DFT results

When a Nb atom (in Cl3Nb; bonded to 3 Cl, and to 2 O of the surface) of the adsorbed product of the step O-H* + O-NbCl4* → (O)2NbCl3* + HCl (earlier: NbCl5 binds at O-H and loses Cl as HCl) on amorphous SiO2 with 4.1 OH per nm² (coverage 0.69 per nm²) is calculated with r²SCAN ΔSCF on r²SCAN+rVV10 geometries (remark: not checked against measurements; one small patch, and a learned potential made the glass; the surface is metastable, as it has a lower form; the product may have lower forms; less sure for a transition metal in a compound), the ΔBE_initial(Nb 3d5/2) vs. Nb bonded to 5 Cl in NbCl<sub>5</sub>(g) is -0.10 eV.